V4Fe3Co3Al2 (I4/mmm, no. 139) | PBEsol | alloy formation enthalpy from the P4/mmm parent compounds V2Fe3Al and V2Co3Al 4.160 meV per atom | νH 0.314 | polycrystalline longitudinal elastic wave velocity vl 6.847 km s⁻¹ | speed of sound (shear waves, polycrystal) 3.565 km s⁻¹ | elastic Debye temperature θD 527.1 K